When orthorhombic KPdI3 [Cmmm] is calculated with r2SCAN+rVV10, the net moment is 0.00 μB per atom.
We ran HSE06 on wolframite-type ScTaO4 [P2/c] and found that its net moment is 0.00 μB per atom.
We ran r2SCAN on tetragonal Sr3CrRuO7 [I4mm] and found that its net moment is 0.01 μB per atom.
When PbSeS6 [C2] is calculated with PBE, the net moment is 0.00 μB per atom.
When orthorhombic NaV3O6 [Cmcm] is calculated with r2SCAN+U (remark: the magnetic order is undecided), the net moment is 0.40 μB per atom.
We ran r2SCAN+U on Ba2NiTeO6 [R-3m] and found that its net moment is 0.00 μB per atom.
We ran PBE on Ca2Ni5B2 [R-3m] and found that its net moment is 0.00 μB per atom.
We ran r2SCAN+rVV10 on chalcopyrite beryllium silicon nitride and found that its net moment is 0.00 μB per atom.
We ran r2SCAN+rVV10 on trigonal CaAgI3 [P-3m1] and found that its net moment is 0.00 μB per atom.
When SrPtBiH [P3m1] is calculated with PBE, the net moment is 0.00 μB per atom.
When ZnGaP2N5 [Cc] is calculated with r2SCAN, the net moment is 0.00 μB per atom.
We ran r2SCANh on tetragonal copper iron disulfide [I-42d] and found that its net moment is 0.00 μB per atom.
When cubic MnNi3H [Pm-3m] is calculated with PBE, the net moment is 0.92 μB per atom.
We ran r2SCAN+rVV10 on full-Heusler Sr2AuBi and found that its net moment is 0.00 μB per atom.
We ran HSE06 on monoclinic potassium dititanate [C2/m] and found that its net moment is 0.00 μB per atom.
We ran HSE06 on ZrI2Br [Amm2] and found that its net moment is 0.00 μB per atom.
We ran r2SCAN on hexagonal HfPtAl [P-62m] and found that its net moment is 0.00 μB per atom.
We ran r2SCAN+U on orthorhombic CaMo2O7 [Cmc2_1] and found that its net moment is 0.00 μB per atom.
When tetragonal Th3Al2C2 [I4/mmm] is calculated with r2SCAN, the net moment is 0.00 μB per atom.
We ran r2SCAN+rVV10 on cubic thallous chloroplatinate [Fm-3m] and found that its net moment is 0.00 μB per atom.
When ZrMo2O8 [C2/c] is calculated with r2SCANh, the net moment is 0.00 μB per atom.
We ran PBEsol on monoclinic ReSb2O5 [C2] and found that its net moment is 0.00 μB per atom.
When orthorhombic K2Li4Mn3S6 [Cmm2] is calculated with r2SCAN, the net moment is 0.33 μB per atom.
When orthorhombic LaRhGe [Pnma] is calculated with r2SCAN, the net moment is 0.00 μB per atom.